Computed values

[DFT-r2SCAN] cubic perovskite BaNbO3 (Pm-3m, No. 221): imaginary dielectric function ε_2 (interband only) at 0.5 eV = 1.2, imaginary dielectric function ε_2 (interband only) at 0.75 eV = 0.34, imaginary dielectric function ε_2 (interband only) at 1 eV = 0.14, imaginary dielectric function ε_2 (interband only) at 1.25 eV = 0.06, imaginary dielectric function ε_2 (interband only) at 1.5 eV = 0.02, imaginary dielectric function ε_2 (interband only) at 2 eV = 0.00
[DFT-r2SCAN] monoclinic La2SiO5 (C2/c, No. 15): calculated smallest direct band-gap energy E_g,dir = 4.50 eV
[DFT-r2SCAN] tetragonal intermetallic Sc4CoRu (I422, No. 97): volume scaling exponent of the magnetic moment = 9.13, modulus of hydrostatic compression = 88.2 GPa
[DFT-r2SCAN] orthorhombic erbium copper phosphide ErCuP2 (Pnma, No. 62): elastic constant C44 = 75.8 GPa, elastic constant C55 = 70.6 GPa, elastic constant C66 = 69.0 GPa